A periodically ordered alloy containing 1 La_W per 16 W lattice sites in W (#229) (W15La cell in Pm-3m, no net charge, uniaxial-stress tension in [100], other stress components zero) was studied in r²SCAN, where its strain energy at 15% tensile strain equals 268.4 meV per atom.

Os at the Ga position in GaP (spin state with total moment 1 μB for defect charge 0 and 2 μB for defect charge -1) was studied in HSE06 (remark: the spin is unsure), where its mass-weighted atomic displacement between the relaxed 0 and -1 charge states equals 2.16 amu^½ Å and its peak atomic displacement for the 0/-1 charge-state pair equals 0.10 Å.

Mg diffusion along the coincidence interface of Cu(111) with bcc Ta(110) (14:10 interface supercell, azimuthal rotation 10.2°, misfit strain of 3.1% and -2.7% taken up by Ta) was studied in PBEsol (remark: the same calculation in r2SCAN missed its lab check; an idealized interface), where its Q along [-101] (formation + migration) equals 1.72 eV, its Q along [1-21] (formation + migration) equals 1.72 eV, its minimum activation energy over directions, referenced to bulk diffusion equals -0.15 eV and its lowest grain-boundary diffusion activation energy relative to bulk, including the segregation energy equals -0.32 eV.

Within HSE06, Ni on Si's site in Si2N2O (Cmc21) (charge -2, spin 1, about C1 symmetry, nucleus: N with 2 Si at 1.65 Å and 1 Ni at 1.95 Å, 1.95 Å from the atom with the most spin, mean of 2 alike) is found to have a Np↑ − Np↓ in the atom's PAW sphere of 0.033 electrons.